First-principles data

1. pristine W(110), ordered monolayer of the alkyne C14H26 (R-C≡CH → RCC* + ½ H2, R = dodecyl): rev-vdW-DF2 (remark: not checked against measurements; a small difference, which magnifies errors) reaction energy ΔEr per molecule inserted into the monolayer (from 3.54 to 4.04 molecules/nm², negative if downhill) -3.7 eV, reaction energy ΔEr per molecule inserted into the monolayer (from 4.04 to 4.72 molecules/nm², negative if downhill) -4.4 eV
2. bare anatase TiO2(101), ordered monolayer of the thiol C4H10S (R-SH → RS* + H*, R = butyl, H* on a surface anion): r²SCAN+rVV10 on rev-vdW-DF2 geometries (remark: not checked against measurements; a small difference, which magnifies errors; at one density or more, protons moved, so the layer isn't quite the equation's product) reaction energy ΔEr per molecule inserted into the monolayer (from 2.58 to 3.45 molecules/nm², negative if downhill) -0.9 eV, reaction energy ΔEr per molecule inserted into the monolayer (from 3.45 to 5.17 molecules/nm², negative if downhill) -1.1 eV
3. model native oxide of W: a-WO3, 4.1 OH nm⁻², inhibitor layer of bis(dimethylamino)dimethylsilane (bound by SiMe2(NMe2)2 + 2 H* → SiC4H13N* + C2H7N), 1.46 nm² surface unit cell: r²SCAN+rVV10 (remark: this method missed its lab check on layers' densities and losses; one patch of a glass that a learned potential made; the first product reacted further) ΔE per molecule added, θ = 0 → 0.7 nm⁻² -1.74 eV, ΔE per molecule added, θ = 0.7 → 1.4 nm⁻² -1.50 eV, ΔE per molecule added, θ = 1.4 → 2 nm⁻² -0.78 eV
4. bare Ru(0001) surface, inhibitor layer of thiophene (bound by thiophene → C4H4S*), 1.57 nm² surface unit cell: r²SCAN+rVV10 (remark: this method missed its lab check on layers' densities and losses) ΔE per molecule added, θ = 0 → 0.6 nm⁻² -4.26 eV, ΔE per molecule added, θ = 0.6 → 1.3 nm⁻² -4.05 eV, ΔE per molecule added, θ = 1.3 → 1.9 nm⁻² -3.98 eV
5. clean (100)-oriented TiN surface, inhibitor layer of ethanol (bound by EtOH → C2H5O* + ½ H2), 1.78 nm² surface unit cell: rev-vdW-DF2//r²SCAN+rVV10 (remark: r2SCAN+rVV10 missed its lab check on layers' densities and losses; its electronic state is in doubt) ΔE per molecule added, θ = 6.7 → 7.3 nm⁻² 0.00 eV
6. amorphous Si3N4 surface with 4.3 NH2 nm⁻² and 4.3 NH nm⁻², inhibitor layer of 1,2,4-triazole (bound by triazole + NH2* → C2H2N3* + NH3), 1.16 nm² surface unit cell: ωB97M-V//r²SCAN+rVV10 (remark: r2SCAN+rVV10 missed its lab check on layers' densities and losses; one patch of a glass that a learned potential made; the slab has a lower form; this layer may not form) ΔE per molecule added, θ = 0 → 0.9 nm⁻² -0.54 eV, ΔE per molecule added, θ = 0.9 → 1.7 nm⁻² -0.47 eV, ΔE per molecule added, θ = 1.7 → 2.6 nm⁻² -0.16 eV, ΔE per molecule added, θ = 2.6 → 3.4 nm⁻² 0.05 eV, ΔE per molecule added, θ = 3.4 → 4.3 nm⁻² -0.01 eV
7. adsorbate-free monoclinic HfO2(-111) surface, ordered monolayer of the thiol C6HF5S (R-SH → RS* + H*, R = pentafluorophenyl, H* on a surface anion): BEEF-vdW on rev-vdW-DF2 geometries (remark: not checked against measurements; a small difference, which magnifies errors) reaction energy ΔEr per molecule inserted into the monolayer (from 2.29 to 3.44 molecules/nm², negative if downhill) 0.0 eV
8. hydroxylated hexagonal La2O3(0001), with 10.0 OH per nm², inhibitor layer of aniline (bound by aniline + OH* → C6H6N* + H2O), 1.20 nm² cell: optB88-vdW//r²SCAN+rVV10 (remark: r2SCAN+rVV10 missed its lab check on layers' densities and losses; sensitive to the site; the slab has a lower form) ΔE per molecule added, θ = 0 → 0.8 nm⁻² 0.14 eV, ΔE per molecule added, θ = 0.8 → 1.7 nm⁻² 0.31 eV, ΔE per molecule added, θ = 1.7 → 2.5 nm⁻² 0.21 eV